{"formula": "SiH4* → SiH3* + H* on Ru(10-15) already carrying 8.9 × 10¹⁴ O adatoms/cm²", "case": "A = 1.35 nm²", "xc": "optB88-vdW//rev-vdW-DF2", "remark": "not checked against measurements; the layer rearranges into a higher form than its reference, and a lower one may exist; it may split as it lands; the search may have missed a lower arrangement of the layer", "reaction energy with each species adsorbed separately [eV]": -0.67}
{"formula": "the reaction H2O* + O* → 2 OH* on Ir(211) precovered with 9.1 O per nm²", "case": "1.09 nm² cell", "xc": "RPBE//rev-vdW-DF2", "remark": "not checked against measurements; the layer rearranges into a higher form than its reference, and a lower one may exist; the layer has a lower arrangement that the search missed; the search may have missed a lower arrangement of the layer", "reaction energy with each species adsorbed separately [eV]": -0.02}
{"formula": "the reaction Si3H8* → SiH3SiH2* + SiH3* on Si-terminated C54-TiSi2(111) precovered with 1.7 C6H6 per nm²", "case": "1.82 nm² cell", "xc": "r²SCAN+rVV10//rev-vdW-DF2", "remark": "not checked against measurements; a pose with a barely broken bond is lower; an adsorbed state may be short-lived; it may split as it lands", "reaction energy with each species adsorbed separately [eV]": -0.69}
{"formula": "reaction Si2H6* → SiH3SiH2* + H* on Si-terminated tetragonal MoSi2(112) precovered with 3.6 (Cp) per nm²", "case": "A = 1.65 nm²", "xc": "rev-vdW-DF2", "remark": "not checked against measurements; the search may have missed a lower arrangement of the layer", "reaction energy with each species adsorbed separately [eV]": 0.10}
{"formula": "the reaction Ni(CH3CH(CH2)CH3)(tmeda)Cl* + H* → Ni(tmeda)Cl* + CH3CH(CH3)CH3* on Al-terminated NiAl(100)", "case": "tmeda: tetramethylethylenediamine", "xc": "optB88-vdW//rev-vdW-DF2", "remark": "this method puts whole depositions too far uphill", "reaction energy with each species adsorbed separately [eV]": -2.59}
{"formula": "otherwise clean, 2×1-reconstructed silicon(001)", "case": "reaction CH3* + H* → CH4(g) (recombinative desorption) at facing atoms of two dimer rows (Si-CH3 and Ge-H), simulation cell of area 2.36 nm²", "xc": "rev-vdW-DF2//r²SCAN+rVV10", "remark": "not checked against measurements; a bare dimer is flat rather than buckled in some state", "reaction energy to the separated products [eV]": 0.78}
{"formula": "reaction HfCp2* → Hf(cyclo[CCHCHCHCH])(Cp)* + H* on Hf/N-terminated HfN(100)", "xc": "rev-vdW-DF2", "remark": "this method puts whole depositions too far uphill", "reaction energy with each species adsorbed separately [eV]": -0.55}
{"formula": "the reaction CH3OH* → CH2OH* + H* on Mo(321) precovered with 3.0 (CH3)3CN per nm²", "case": "1.67 nm² cell", "xc": "rev-vdW-DF2", "remark": "not checked against measurements; the layer has a lower arrangement that the search missed; the search may have missed a lower arrangement of the layer", "reaction energy with each species adsorbed separately [eV]": -0.79}
{"formula": "conversion of Al(N(CH3)2)Cl2(ad) to Al(N(CH3)2)Cl(ad) + Cl(ad) on the mixed Al/Ru termination of RuAl(110)", "xc": "RPBE//rev-vdW-DF2", "remark": "this method puts whole depositions too far uphill", "reaction energy with each species adsorbed separately [eV]": -0.03}
{"formula": "the reaction CNH* → NH* + C* on Si/Ti-terminated Ti5Si3(0001)", "xc": "rev-vdW-DF2", "remark": "not checked against measurements; the program warned about an electronic state; an adsorbed atom has sunk below the surface", "reaction energy with each species adsorbed separately [eV]": -3.31}
{"formula": "H2O* + I* → HI* + OH* on NiSi(010) (axes b < a < c) with mixed Ni/Si termination", "xc": "RPBE//rev-vdW-DF2", "remark": "not checked against measurements", "reaction energy with each species adsorbed separately [eV]": 0.47}
{"formula": "β-Si3N4(0001) with 6.0 NH2 and 6.0 NH per nm²", "case": "etch step (*N)2(*NH)Ti(NH2) + HF(g) → (*N)2(*NH)TiF + NH3(g) (HF replacing NH2; Ti in place of the reacting Si atom), 1.50 nm² cell", "xc": "HSE06-D3(BJ)//r²SCAN+rVV10", "remark": "not checked against measurements", "ΔE (separated reactants → separated products) [eV]": -1.25, "E(adsorbed products) − E(separated reactants) [eV]": -1.50, "energy required to desorb the volatile reaction product [eV]": 0.25}
{"formula": "α-cristobalite SiO2(101) with 4.9 single silanols per nm²", "case": "reaction O-SiH2(NHtBu)* + OH → O-SiH2(OH)* + NHtBu (ligand's substitution by a radical; following O-H* + SiH2(NHtBu)2 → O-SiH2(NHtBu)* + tBuNH2; the grafted Si is bonded to one O of the surface), 1.63 nm² cell", "xc": "rev-vdW-DF2//r²SCAN+rVV10", "remark": "not checked against measurements", "ΔE_rxn from the separated reactants to the separated products [eV]": -0.77, "ΔE_rxn from the separated reactants to the separated products, at the most favourable site found [eV]": -1.17, "reaction energy to the adsorbed product state, referenced to the separated reactants, before desorption [eV]": -1.66, "E_des (product) [eV]": 0.89}
{"formula": "SiCl2CH3(a) → SiClCH3(a) + Cl(a) on CoSi2(110)-Co/Si", "xc": "rev-vdW-DF2", "remark": "not checked against measurements", "reaction energy with each species adsorbed separately [eV]": 0.01}
{"formula": "CH3N(CH2)CHCH(O)N(CH3)CH3* → CH3N(CH)CHCH(O)N(CH3)CH3* + H* on Co(0001)", "xc": "optB88-vdW//rev-vdW-DF2", "remark": "not checked against measurements", "reaction energy with each species adsorbed separately [eV]": -0.19}
{"formula": "H/InN(0001), with the reaction site excluded from the H coverage", "case": "reaction OH* + H* → H2O(g) (recombinative desorption) at two neighbouring top atoms (In-OH and In-H), H on 3 of every 4 surface atoms, 1.30 nm² slab cell", "xc": "RPBE//r²SCAN+rVV10", "remark": "not checked against measurements; a structure isn't fully relaxed; its electronic state is in doubt; the surface rearranged as it relaxed", "surface reaction energy excluding product desorption [eV]": 0.18, "E_des (product) [eV]": 0.49}
{"formula": "(111) surface of β-PbF2", "case": "ligand transfer F* + SiHCl(CH3)2 → Cl* + SiHF(CH3)2, which hands Cl to a top Pb atom (originally bonded to 7 F), cell area 1.35 nm²", "xc": "rev-vdW-DF2//r²SCAN+rVV10", "remark": "not checked against measurements; may include a rearrangement of the surface; other bonds change too", "ΔE_rxn (separated reactants → separated products) [eV]": -0.25, "reaction energy of the product desorption step [eV]": 0.60}
{"formula": "α-AlF3(01-12) decorated with a single added AlF3 unit", "case": "ligand transfer F* + B(CH3)3 → CH3* + BF(CH3)2, which hands CH3 to the added Al atom (originally bonded to 5 F), cell area 1.92 nm²", "xc": "rev-vdW-DF2//r²SCAN+rVV10", "remark": "not checked against measurements; the product has a lower form", "ΔE_rxn (separated reactants → separated products) [eV]": 0.40, "reaction energy of the product desorption step [eV]": 0.49}
{"formula": "CNH* → CN* + H* step on a η2-CuAl(001) slab with Al/Cu termination, Miller indices referred to axes b < c < a", "xc": "r²SCAN+rVV10//rev-vdW-DF2", "remark": "not checked against measurements", "reaction energy with each species adsorbed separately [eV]": -0.60}
{"formula": "reaction Cu(hfac)(cod)* + O* → Cu(cyclo[CH2CH2CHCHCH2CHCHCH])(hfac)* + OH* on Cu(111)", "case": "cod: 1,5-cyclooctadiene, hfac: hexafluoroacetylacetonate", "xc": "r²SCAN+rVV10//rev-vdW-DF2", "remark": "this method puts whole depositions too far uphill", "reaction energy with each species adsorbed separately [eV]": -0.37}
{"formula": "step Pt(CH2CHCH2)* + H* ⟶ CH3CHCH2* + Pt* on the Pt(111) slab", "xc": "RPBE//rev-vdW-DF2", "remark": "this method puts whole depositions too far uphill", "reaction energy with each species adsorbed separately [eV]": 0.49}
{"formula": "reaction Mo(NH3)Cp2* → Mo(NH2)Cp2* + H* on Mo/N-terminated β-Mo2N(001)", "xc": "RPBE//rev-vdW-DF2", "remark": "this method puts whole depositions too far uphill; an adsorbate's ring lies on the surface, and has nearly left its metal", "reaction energy with each species adsorbed separately [eV]": -0.94}
{"formula": "elementary step CHC* → CH* + C* on Ni2Al3(10-11) with Al termination", "xc": "r²SCAN+rVV10//rev-vdW-DF2", "remark": "not checked against measurements", "reaction energy with each species adsorbed separately [eV]": -1.87}
{"formula": "otherwise uncovered germanium (001) surface with 2×1 periodicity", "case": "reaction C3H7* → H* + C3H6(g) (β-hydride elimination; the group's β H atom goes to a surface Ge atom that is two bonds from its site) at the two atoms of one dimer (Ge-C3H7 and Ge-H), surface supercell of 2.56 nm²", "xc": "RPBE//r²SCAN+rVV10", "remark": "not checked against measurements", "reaction energy to the separated products [eV]": 1.14, "surface reaction energy excluding product desorption [eV]": 1.12, "E_des (product) [eV]": 0.02}